Simulation summary

With transition-state theory on optB88-vdW//r²SCAN+rVV10, we obtain for the reaction O-H* + Hf(OtBu)4 → O-Hf(OtBu)3* + tBuOH (Hf(OtBu)4 = tetrakis(tert-butoxo)hafnium) at a full inhibitor layer of trimethoxy(propyl)silane (bound by Si(nPr)(OMe)3 + H* → SiC5H13O2* + CH4O; 2.8 per nm²) on amorphous SiO2 with 4.1 OH per nm² (1.45 nm² cell, gas at 10 Pa) (remark: not checked against measurements; from a constrained structure, not a true saddle; one patch of a glass that a learned potential made; the final products' energy is unknown; the slab has a lower form; with estimated vibrations) a log10 of the net rate per site in s⁻¹, ignoring competing reactions (150 °C) of -51.2, a log10 of the net rate per site in s⁻¹, ignoring competing reactions (250 °C) of -43.0 and a log10 of the net rate per site in s⁻¹, ignoring competing reactions (350 °C) of -37.4.
Calculations on Zr-alloyed SrTiO$_3$ perovskite with 1 Zr on the Ti sublattice per 4 formula units (film orientation: (110), biaxial strain: -2%, SG: P1, axes: pseudocubic, a ≤ b) with LDA (remark: the same calculation in r2SCAN+rVV10 missed its lab check; for one orientation of the dopants; the cell is polar, so this may be a frozen ferroelectric's response; r2SCAN+rVV10 missed a lab check of how strain shifts anatase's soft mode; omits the quantum motion that keeps real SrTiO3 non-polar) yield a soft-mode frequency along a of 72 cm-1, a soft-mode frequency along b of 72 cm-1, a soft-mode frequency along c of 72 cm-1, a soft-mode share of the ionic permittivity along a of 0.14, a soft-mode share of the ionic permittivity along b of 0.25 and a soft-mode share of the ionic permittivity along c of 0.74.
With rev-vdW-DF2, we obtain for the reaction Rh(acac)* + O* → Rh* + CH3C(O)2CHC(CH3)O* on Rh(211) (acac: acetylacetonate) (remark: this method missed its lab check) an activation barrier from the separately adsorbed reactants of 1.61 eV.
Calculations on a substitutional N impurity paired with a substitutional Zn impurity in diamond cubic elemental silicon (charge 0, spin 1/2, about Cs symmetry, nucleus: Si with 4 Si at 2.36 to 2.38 Å, 3.86 Å from the atom with the most spin, mean of 2 alike) with HSE06 (remark: the isotropic part lacks core polarization) yield a principal ²⁹Si hyperfine value (smallest in size) of -7.04 MHz, a principal ²⁹Si hyperfine value (middle in size) of -7.70 MHz and a principal ²⁹Si hyperfine value (largest in size) of -21.2 MHz.
With HSE06 on r²SCAN geometries, we obtain for an O atom (neighbours Ga at 1.88 Å (which has 4 O), Zn at 1.92 Å (4 O), Ga at 1.94 Å (4 O), Ga at 2.34 Å (5 O); 2.44 Å from the defect) at an O vacancy holding two H (charge +1; as two H on metals; the missing O was bonded to 2 In and 2 Zn; nearest metals In at 2.0 Å, In at 2.2 Å, Zn at 2.2 Å, Zn at 2.3 Å and Ga at 3.4 Å) in a-InGaZnO$_4$ (low density, 5.24 g/cc) (remark: a learned potential made the glass; this form is never the stable one in HSE06) an isotropic ¹⁷O hyperfine coupling of -20.4 MHz, a principal ¹⁷O hyperfine value (smallest in size) of -2.7 MHz, a principal ¹⁷O hyperfine value (middle in size) of -3.1 MHz and a principal ¹⁷O hyperfine value (largest in size) of -55.3 MHz.
With transition-state theory on ωB97M-V//r²SCAN+rVV10, we obtain for bis(cyclopentadienyl)ruthenium adsorbed on amorphous Ta$_2$O$_5$ with 4.7 OH/nm² (surface cell area 1.27 nm²) (remark: not checked against measurements; one patch of a glass that a learned potential made; the slab has a lower form) a Arrhenius activation energy of molecular desorption (250 °C) of 1.08 eV, a log10 of the rate constant of molecular desorption in s⁻¹ (150 °C) of 3.9, a log10 of the rate constant of molecular desorption in s⁻¹ (250 °C) of 6.3, a log10 of the rate constant of molecular desorption in s⁻¹ (350 °C) of 8.0 and a log10 of the rate constant of molecular desorption in s⁻¹ (450 °C) of 9.2.
Calculations on gaseous Ti(NHMe)(OMe)3 (name: trimethoxo(methylamido)titanium) with PBE0-D3(BJ)//ωB97X-D3(BJ) (remark: not checked against measurements) yield a vertical ionization energy of 8.25 eV, an adiabatic ionization energy of 7.35 eV, an adiabatic electron affinity of 0.30 eV and an anion vertical detachment energy of 1.01 eV.
Calculations on a C-for-O substitution paired with a Ti-for-Ga substitution in monoclinic gallium sesquioxide (charge +1, at a 3-fold site of O and a 6-fold site of Ga, Cs symmetry) with r2SCAN yield a bond length C-O (at the defect) of 1.561 Å and a net spin moment of 0 μB.
Calculations on one I atom filling a single Ta vacancy 0.8 Å beneath the Si-terminated (10-12) facet of TaSi$_2$ (I does not stay on-site when relaxed) with rev-vdW-DF2 (remark: this method missed its lab check on pure metals; a host atom moved far off its site; reference state: metastable, as a structure with a displaced host atom lies lower) yield a segregation energy (from the like site 4.2 Å deep, negative if this site is favored) of -5.79 eV.
With scalar-relativistic CCSD(T), we obtain for an isolated pair of neutral Rb and Tc atoms (lowest electronic state found, relative to the separate atoms) (remark: not checked against measurements) an interaction energy (1 Å apart) of 196.4 eV, an interaction energy (1.1 Å apart) of 126.0 eV, an interaction energy (1.2 Å apart) of 81.65 eV, an interaction energy (1.3 Å apart) of 53.77 eV, an interaction energy (1.4 Å apart) of 35.80 eV and an interaction energy (1.5 Å apart) of 23.70 eV.
Calculations on the gas-phase reaction Zr(NMe2)3(OEt) → ZrH(NMe2)3 + MeCHO with ωB97M(2)//PBE0-D3(BJ) (remark: not checked against measurements; the saddle lies below the separated products) yield an activation enthalpy at 298 K (one step) of 207.4 kJ/mol.
Calculations on gaseous Ir(OMe) (name: methoxoiridium) with r²SCAN-D4//ωB97X-D3(BJ) (remark: not checked against measurements; not a one-electron transition, so may not be a spectrum's first strong band) yield a vertical ionization energy of 8.28 eV.
Calculations on one excess Sb atom in methyl-terminated silicate glass (SiCOH) having 2 methyl groups per 3 Si atoms (for q = 0, averaged over cells with only the lowest-energy site of each counted) with DD-PBE0 on r²SCAN geometries (remark: not checked against measurements; the glass is a bond-switching model) yield a solution energy (against a free Sb atom) of -0.12 eV.
Calculations on O$_2$(ads) on clean W(110) (not dissociated, surface concentration 0.88E14 cm-2) with vdW-DF2 (remark: the same calculation in r2SCAN+rVV10 missed its lab check; at best metastable, as a reacted form is lower in r2SCAN+rVV10) yield an adsorption energy (negative if bound) of -1.58 eV.
Calculations on an excess Cu atom in non-crystalline La$_2$Si$_2$O$_7$ (in charge state -1, E$_F$ = (E$_{VBM}$ + E$_{CBM}$)/2, averaged over the most favourable site per cell) with PBEsol on r²SCAN geometries (remark: not checked against measurements; a learned potential made the glass) yield a solution energy (against bulk Cu) of 2.99 eV and a solution energy (against a free Cu atom) of -1.09 eV.
Calculations on Hf in place of one Si atom 2.7 Å below the Si-terminated IrSi(011) surface (axes b < a < c) with rev-vdW-DF2 (remark: this method missed its lab check on pure metals; a whole plane shifted sideways, so it may depend on the slab's size; reference state: a whole plane shifted sideways, so it may depend on the slab's size) yield a segregation energy (from the like site 4.5 Å deep, negative if this site is favored) of -0.49 eV.
With r²SCAN+rVV10, we obtain for SiMe3(NMe2) adsorbed on β-Si3N4(0001) with 6.0 NH2 and 6.0 NH per nm² (coverage 0.67 per nm², intact) a shortest hydrogen bond (N-H···N, from the surface's H to the acceptor) of 2.13 Å.
Calculations on a threefold-coordinated Si atom (Si_3≡Si•) near the interface of HfO$_2$/SiO$_2$ on Si(001) (0.4 Å into the Si from interface 1, the upper (001) face of Si against SiO2, total charge +1, reaction: Si-H + H on an anion → bare Si + H2) with HSE06 (remark: one path at one site in one model; this method missed its lab check) yield an energy of the transition state relative to the neutral dangling bond alone, H2 in the gas and a hole at the valence edge of Si of 0.76 eV.
With PBE0-D3(BJ) on r²SCAN+rVV10 geometries, we obtain for one H2O molecule in amorphous Si$_{28}$B$_{24}$N$_{54}$C$_8$H$_{10}$ cell representing SiBCN with 8 at.% H (remark: not checked against measurements; the glass is a bond-switching model; for the intact gas, which may also react with the glass) a solution energy at the lowest site (from the free gas, negative if bound, median over 5 cells) of -0.95 eV.
Calculations on the reaction RuCpEt(CO)2 → C9H9O2Ru* + H* (by C-H scission; RuCpEt(CO)2 = dicarbonyl(cyclopentadienyl)(ethyl)ruthenium) on Ru(0001) (clean surface) (surface cell area 1.01 nm², p = 10 Pa) with transition-state theory on rev-vdW-DF2//r²SCAN+rVV10 (remark: this method missed its lab check on sticking probabilities; a lower path may exist; with estimated vibrations) yield a log10 of the net rate per site in s⁻¹, ignoring competing reactions (150 °C) of 4.2, a log10 of the net rate per site in s⁻¹, ignoring competing reactions (250 °C) of 4.2, a log10 of the net rate per site in s⁻¹, ignoring competing reactions (350 °C) of 4.1 and a log10 of the net rate per site in s⁻¹, ignoring competing reactions (450 °C) of 4.1.
Calculations on an Al vacancy paired with H at an interstitial site in wurtzite aluminium nitride (charge -1, spin 1/2, about Cs symmetry, nucleus: Al with 4 N at 1.89 to 1.91 Å, 2.8 Å from the atom with the most spin) with DD-PBE0 on HSE06 geometries (remark: the isotropic part lacks core polarization) yield an isotropic ²⁷Al hyperfine coupling a of 3.74 MHz and an axial ²⁷Al hyperfine coupling b (A∥ = a + 2b) of 0.36 MHz.
With optB88-vdW//rev-vdW-DF2, we obtain for the reaction SiCl3N(C(CH3)(NCH(CH3)2))(CH(CH3)2)* → iPr-amd* + SiCl3* on Co/Si-terminated CoSi(100) (iPr-amd: N,N'-diisopropylacetamidinate) (remark: the same calculation in rev-vdW-DF2 missed its lab check; only an estimate, as no saddle converged; further bonds break past the saddle) an energy of the transition state relative to the gas-phase reactant of -0.20 eV.
Calculations on polar orthorhombic Hf$_{0.5}$Zr$_{0.5}$O$_2$ (space group 29) with a cation-site Ce fraction of 6.25% (ε = -1% (biaxial), (001) film, Hf$_{15}$Zr$_{15}$Ce$_2$O$_{64}$ SQS supercell, uniform P reversal, spacer and polar layers trading places) with PBEsol (remark: the same calculation in r2SCAN+rVV10 missed its lab check; real films switch at far lower fields) yield an intrinsic coercive field from the path's steepest slope (forward) of 12.2 MV/cm and an intrinsic coercive field from the path's steepest slope (backward) of 12.1 MV/cm.
With LAK, we obtain for MgCu2-type Al$_2$La (r2SCAN-optimized geometry) a mean Fermi velocity of 4.84 ×10⁵ m/s.
Calculations on a neutral Ti vacancy in pentatitanium trisilicide in P6$_3$/mcm with r2SCAN (remark: not checked against measurements) yield a formation energy (against bulk Ti) of 2.87 eV.
Calculations on the gas-phase reaction MgCl(OH) → MgCl + OH with CCSD(T)//PBE0-D3(BJ) (remark: not checked against measurements) yield a bond dissociation enthalpy at 298 K of 453.1 kJ/mol.
Calculations on dissociative electron capture by CoS yielding Co⁻ + S in the gas phase with PBE0-D3(BJ)//ωB97X-D3(BJ) (remark: not checked against measurements) yield a thermochemical threshold energy at 0 K of 2.72 eV.
With optB88-vdW//rev-vdW-DF2, we obtain for B adatom overlayer on Mo(110) (supercell area of 1.12 nm²) a mean formation energy per adsorbate (0.9 per nm², against BH3(g) and H2(g)) of -0.84 eV, a mean formation energy per adsorbate (5.3 per nm², against BH3(g) and H2(g)) of -1.29 eV, a mean formation energy per adsorbate (10.7 per nm², against BH3(g) and H2(g)) of -1.28 eV, a mean formation energy per adsorbate (22.3 per nm², against BH3(g) and H2(g)) of -1.24 eV and a mean formation energy per adsorbate (23.2 per nm², against BH3(g) and H2(g)) of -1.24 eV.
Calculations on oxygen vacancy in amorphous In–Ga–Zn–O (In:Ga:Zn = 1:1:4) (structure 5, 156 atoms per cell) with HSE06 (relaxed in HSE06) + transition-state theory with r²SCAN prefactors (remark: a learned potential made the glass; not checked against measurements; corrected for the glass's own relaxation) yield an activation energy of the defect's diffusivity (charge +2, 100 to 400 °C) of 1.40 eV and a log10 of the diffusivity's Arrhenius prefactor in cm²/s (charge +2, 100 to 400 °C) of -1.0.
Calculations on AlEt3 adsorbed on bare Pt(111) (coverage 0.94 per nm², reacted: split into AlC2H5 (on Pt) and 2 × C2H5 (on Pt), 2 Al-C bonds opened) with rev-vdW-DF2 (remark: the same calculation in r2SCAN+rVV10 missed its lab check; counts from the monomer, though the vapour can be largely dimers; other products may be lower) yield a reactive adsorption energy from the gas (negative if exothermic) of -4.07 eV.
Calculations on an H-occupied O vacancy in amorphous In-Zn oxide with In:Zn = 1:1 with HISS (remark: a learned potential made the glass; not checked against measurements; only 9 of 21 sites gave a value; in r2SCAN it would probably ionise first at some sites) yield a standard deviation over sites of the lowest single-hop barrier (charge +1, H moves among the metals) of 0.55 eV.
Calculations on N on O's site next to interstitial H in alpha-Al2O3 in R-3c (in its lowest form at each charge) with HSEsol (remark: the pair may not be bound; not checked against measurements) yield a transition level above valence band (0/-2) of 6.95 eV, a pressure coefficient of the transition level's height above the valence band (0/-2) of 17 meV/GPa and a pressure coefficient of the transition level's depth below the conduction band (0/-2) of 33 meV/GPa.